DFT results

Q: What does r2SCAN+U give for tetragonal Mg<sub>30</sub>ZnCrO<sub>32</sub> (space group P4/mmm)?
A: The volume is 9.4 Å³ per atom.

Task: estimate the r2SCAN result for tetragonal Mg<sub>2</sub>ZnIn<sub>8</sub> (space group P4/mmm).
Answer: volume 24.2 Å³ per atom

Task: estimate the r2SCAN+rVV10 result for orthorhombic Ba<sub>3</sub>GeP<sub>4</sub> (space group Pnma).
Answer: mean Bader basin volume (Ba) 27.7 Å³, mean Bader basin volume (Ge) 17.4 Å³ and mean Bader basin volume (P) 30.6 Å³

Task: estimate the GW (G0W0 from r2SCAN) result for zircon-type scandium orthoarsenate.
Answer: theoretical least direct gap 6.88 eV, quasiparticle weight at valence top 0.77, quasiparticle weight at conduction bottom 0.82, theoretical band gap with spin-orbit coupling 6.88 eV and theoretical least direct gap with spin-orbit coupling 6.88 eV

Q: What does r2SCAN+U give for triclinic MgIn<sub>6</sub>WO<sub>12</sub> (space group P-1)?
A: The hole mass (at 4° from [1−11]) is 14 m_e and the hole mass (at 17° from [10−1]) is 20 m_e.

Q: What does r2SCAN give for orthorhombic VFe<sub>3</sub>Pt<sub>4</sub> (space group Pmma)?
A: The plasma frequency is 3.80 eV, the rms Fermi velocity is 3.65 ×10⁵ m/s, the resistivity times mean free path is 14.6 ×10⁻¹⁶ Ω m², the lowest plasma frequency is 3.47 eV, the highest plasma frequency is 4.12 eV and the resistivity times mean free path along best axis is 13.3 ×10⁻¹⁶ Ω m².

Q: What does r2SCAN+U give for NaV3(PO4)3 (space group Ima2)?
A: The mean Bader basin volume (Na) is 9.9 Å³, the mean Bader basin volume (V) is 8.6 Å³, the mean Bader basin volume (P) is 2.8 Å³ and the mean Bader basin volume (O) is 14.7 Å³.

Task: estimate the r2SCAN+rVV10 result for triclinic C<sub>15</sub>H<sub>13</sub>NO<sub>5</sub> (space group P1).
Answer: energy above hull 308 meV/atom, cohesive energy 5.06 eV/atom and density 1.55 g/cm³